Computed values

Formula; Symmetry; Case; Functional; Remark; Result
Mo5Si3; I4/mcm; structure type W5Si3, shear plane (010), shear direction [001], other σij = 0; r2SCAN; -; G (small strain) 115 GPa
uncovered (110) face of molybdenum; -; band of the symmetric C-H stretch of CH3 bonded to Al (one mode per cell) at the reacting site after the step AlMe2(OiPr) → AlMe(OiPr)* + Me*, simulation cell of 1.1 nm²; r2SCAN+rVV10; the product may have lower forms; "bond length averaged over the stretching bonds 1.095 Å; interatomic force constant along the bond axis, from the Cartesian Hessian 29.9 eV/Å²"